crystal & space group & case & theory & E_step(unrelaxed) − E_step(relaxed) per step period [meV] & number of extra broken bonds per step period relative to the terraces (3.28 Å cutoff) & unit cell length along the step edge [Å] & step height [Å] \\
\hline
tungsten & Im-3m, cubic & step edge parallel to [-111] between (211) terraces, vicinal model: unreconstructed (523), single-height steps, terrace width = 11.2 Å & DFT (PBEsol) & -81 & 0.00 & 2.73 & 1.29 \\